Calculated properties

1. α-cristobalite SiO2(101) with 4.9 single silanols per nm², band of the O-H stretch of weakly hydrogen-bonded OH bonded to Si (the higher in wavenumber of 2 such; one mode per cell) at the reacting site after the step Mg-O-H* + HfCl4 → Mg-O-HfCl3* + HCl (earlier: MgCp2 binds at O-H and loses Cp as CpH, then H2O replaces the grafted group's Cp with OH, releasing CpH), 1.6 nm² cell: rev-vdW-DF2 (remark: the product may have lower forms) mean length of the stretching bonds 0.974 Å
2. α-aluminium oxide, substitutional Ga on the Al site adjacent to substitutional Ga on the Al site (GaAl–GaAl), charge +1, spin 1/2, about C1 symmetry, nucleus: O with 2 Al at 1.86 to 1.91 Å and 1 Ga at 2.15 Å, with the most spin: r2SCAN on HSE06 geometries quadrupole coupling eQVzz/h of ¹⁷O -9.10 MHz, net spin on the atom (in its Voronoi cell) 0.548 electrons
3. dissociation of adsorbed SiH2I2 into adsorbed SiHI2 and H on PF3-precovered Ni/Si-terminated NiSi(111) (2.6 PF3/nm²), slab cell with a surface area of 1.16 nm²: optB88-vdW//rev-vdW-DF2 (remark: the same calculation in rev-vdW-DF2 missed its lab check on clean surfaces' barriers; an adsorbed state may be short-lived; the barrier may be too high, as the path starts above the reactants' lowest state; the layer rearranges into a higher form than its reference, and a lower one may exist) reverse activation barrier from the separately adsorbed products 2.00 eV
4. near-interface oxygen interstitial in Al2O3/4H-SiC(0001), 0.4 Å into the amorphous Al2O3 from interface 2, the C face, (000-1), of 4H-SiC against Al2O3, bonded to 3 Si at charge +2, bonded to 2 Al + 1 C at charge -2, Fermi level at the VBM of 4H-SiC, against O2 molecules: DFT-r2SCAN (remark: one site in one model; not checked against measurements) formation energy (charge 0) -1.41 eV
5. cubic boron monoarsenide in F-43m, cubic, substitutional Mn on the B site (MnB), overall spin moment 4 μB when the defect charge is 0, 5 μB when it is -1: DD-r2SCAN (remark: such values missed their lab check) emission width at 0 K (electron capture at charge 0) 0.11 eV, emission width at 0 K (hole capture at charge -1) 0.10 eV
6. periclase (magnesium monoxide), substitutional Tc on the Mg site (TcMg), charge +2, spin 3/2, about Oh symmetry, nucleus: Tc with 6 O at 2.02 Å, part of the defect and with the most spin: r2SCAN on HSE06 geometries (remark: transition-metal guests' couplings missed their lab check; the orbital term is left out, and may be large) isotropic ⁹⁹Tc hyperfine coupling a -336 MHz, axial ⁹⁹Tc hyperfine coupling b (A∥ = a + 2b) 0.00 MHz
7. Be in P63/mmc, in tension along [0001], other stresses relaxed: DFT-PBEsol true tensile stress (at 1% tensile strain) 3.76 GPa, true tensile stress (at 2.5% tensile strain) 9.14 GPa, true tensile stress (at 5% tensile strain) 16.8 GPa, true tensile stress (at 7.5% tensile strain) 20.6 GPa, true tensile stress (at 10% tensile strain) 22.5 GPa, true tensile stress (at 12.5% tensile strain) 23.5 GPa
8. Mg-Nb co-doped m-HfO2 (P21/c), 3.12 cat% Mg and 6.25 cat% Nb, fully relaxed, single Hf29Nb2MgO64 SQS: DFT (LDA) mean static permittivity (at fixed strain) 18.3, lowest principal static permittivity (at fixed strain) 14.8, middle principal static permittivity (at fixed strain) 19.1, highest principal static permittivity (at fixed strain) 21.1
9. amorphous In-Zn mixed oxide with a molar In-to-Zn ratio of 1:5, O atom (bonded to 2 In and 1 Zn; 3.63 Å from the defect) at an O vacancy holding one H (charge +1; as H on metal; the missing O was bonded to 1 In and 3 Zn; nearest metals Zn at 2.0 Å, Zn at 2.2 Å, In at 2.6 Å, Zn at 2.7 Å and Zn at 3.2 Å): DFT-r2SCAN (remark: not checked against measurements; a learned potential made the glass; without the cell's charged background, about 0.2 eV higher per unit of positive charge; with the core hole its sign may differ) initial-state O 1s binding-energy shift (relative to its element's mean in the defect-free film) -0.03 eV, initial-state O 1s binding-energy shift (relative to the same atom without the defect) 0.25 eV
10. extra O atom at an interstitial site near the amorphous HfO2/amorphous Al2O3 interface, 1.8 Å from interface 1 in a-HfO2, coordinated by 2 Al and 1 O in the +2 charge state and by 4 Al in the -2 charge state: TASK (remark: one site in one model; a metastable level in HSE06; the glass itself may hold the carrier; the defect moves or rebonds away from this site; not converged with the cell's size; its depth differs with its charge; the same calculation in HSE06 missed its lab check) transition level above valence band of amorphous HfO2 (0/-1) 0.48 eV
11. subsurface interstitial B under the Si-terminated C49-TiSi2(021) surface, axes a < c < b, 1.2 B atoms/nm², most stable site 2.37 to 4.73 Å deep: rev-vdW-DF2 (remark: the real surface would probably be partly covered by its own adatoms; a host atom moved far off its site) vibrational frequency of B in the fixed host (lowest of three modes) 328 cm⁻¹, vibrational frequency of B in the fixed host (middle of three modes) 550 cm⁻¹, vibrational frequency of B in the fixed host (highest of three modes) 649 cm⁻¹
12. zinc-blende ZnTe, vacant Zn site (VZn), overall spin moment 1 μB when the defect charge is -1, 0 μB when it is -2: DFT-HSE06 (remark: such energies were too low in their lab check) vertical emission energy if radiative (electron capture at charge -1) 1.63 eV, vertical photoionization energy (hole release from charge -1) 0.61 eV
13. MeCpH adsorbed on Si-terminated ZrSi2(021) (axes c < a < b), MeCpH: 1-methylcyclopentadiene: rev-vdW-DF2 (remark: this method missed its lab check on binding energies) harmonic free energy of adsorption at 10 Pa (200 °C) -0.06 eV, harmonic free energy of adsorption at 10 Pa (300 °C) 0.24 eV, harmonic free energy of adsorption at 10 Pa (400 °C) 0.53 eV
14. hydroxylated (0001) surface of hexagonal La2O3 with 10.0 OH groups per nm², Cl atom (bonded to La of the surface; accepting 3 H bonds from O) of reacted Cl2 (split into 2 × Cl (on La)), coverage 0.83 × 10¹⁴ cm⁻²: r2SCAN ΔSCF on r2SCAN+rVV10 geometries (remark: not checked against measurements; one of several forms of this termination; the surface is metastable, as it has a lower form; other products may be lower; a little less sure, as it converged slowly) core-level Cl 2p3/2 binding-energy shift (relative to Cl bonded to Cl in gaseous Cl2) -6.87 eV, final-state (screening) part of the Cl 2p3/2 shift (relative to Cl bonded to Cl in gaseous Cl2) -1.86 eV
15. beta-gallia in C2/m, monoclinic, C interstitial (C_i), each chemical potential set to the energy per atom of the pure element: DFT-HSE06 (remark: a lower state may be missing; not checked against measurements) formation energy with Fermi level at valence band top (charge -1) 9.09 eV
16. LaAlO3 with an amorphous structure, reaction La-O + CH3OH → La-OCH3 + H-O of one molecule with one La-O bond, one typical reaction site, bond length 2.64 Å, first shell of the attacked La: 7 O, of the leaving O: 2 Al and 1 La at 92° and 113° to the bond: r2SCAN+rVV10 (remark: barely checked against measurements; a learned potential made the glass; other bonds change too; probably about 0.2 eV too low, to judge by coupled cluster on molecules; the search is unsure in glasses with a metal; the attacked bond doesn't fully break) transition-state energy (relative to the free gas and the empty glass) 2.14 eV, activation barrier (from the molecule's lowest state beside the bond) 0.45 eV